First-principles data

Q: What does DFT-HSE06 give for Be2Cd3Se4Te [R3m, No. 160] (uniaxial strain ε = +3% along [0001])?
A: The mean transverse normal strain is -0.938 %.

Q: What does DFT-r2SCAN give for Hf2TlC [P63/mmc] (-3% uniaxial strain along [0001])?
A: The mean transverse normal strain is 0.618 %.

Q: What does DFT-r2SCAN give for Cs2LiVI6 [P-3m1] (+2% uniaxial strain along [0001])?
A: The mean transverse normal strain is -0.171 %.

Task: estimate the DFT-r2SCAN result for NiPd4Ru4 [I4/mmm, No. 139] (uniaxial strain ε = +2% along [001]).
Answer: mean transverse normal strain -0.684 %

Task: estimate the HSE06+D3 result for ZrAs2O6F2 [P-3m1] (+2.4% uniaxial strain along [0001]).
Answer: mean transverse normal strain -0.168 %

Q: What does DFT-PBEsol give for Co4Pd3Ni3 [P3m1] (-2% uniaxial strain along [11-20])?
A: The mean transverse normal strain is 0.588 %.

Q: What does DFT-r2SCAN give for infinite-layer CuSrO2 (uniaxial strain ε = +1.5% along [001])?
A: The mean transverse normal strain is -0.175 %.

Task: estimate the r²SCAN+D3(BJ) result for TiMo2WSe8 [P3m1, No. 156] (uniaxial strain ε = +1.2% along [11-20]).
Answer: mean transverse normal strain -0.257 %

Task: estimate the DFT-PBEsol result for AmOCl [P4/nmm] (+0.75% uniaxial strain along [110]).
Answer: mean transverse normal strain -0.244 %

Q: What does DFT-PBEsol give for CuNi2Se6 [C2/m, No. 12] (uniaxial strain ε = +2% along [010]) (remark: doubtful: the k-mesh, or the interpolation on it, may be too coarse)?
A: The mean transverse normal strain is -0.797 %.

Q: What does DFT-r2SCAN give for 4H hexagonal silver (uniaxial strain ε = -2% along [11-20])?
A: The mean transverse normal strain is 0.689 %.

Task: estimate the r²SCAN+D3(BJ) result for MoNbSe4 [P-3m1, No. 164] (uniaxial strain ε = -3% along [11-20]).
Answer: mean transverse normal strain 0.614 %

Task: estimate the DFT-r2SCAN result for MoTiN [I41md, No. 109] (uniaxial strain ε = -1% along [110]).
Answer: mean transverse normal strain 0.374 %

Q: What does DFT-r2SCAN give for Ir3Ca2As4 [P4mm, No. 99] (uniaxial strain ε = -1.5% along [001])?
A: The mean transverse normal strain is 0.401 %.

Task: estimate the DFT-HSE06 result for Cd4MgS3Te2 [R3m, No. 160] (uniaxial strain ε = -1.5% along [0001]).
Answer: mean transverse normal strain 0.453 %

Task: estimate the DFT-r2SCAN result for CuAg [R-3m, No. 166] (uniaxial strain ε = -0.75% along [0001]).
Answer: mean transverse normal strain 0.225 %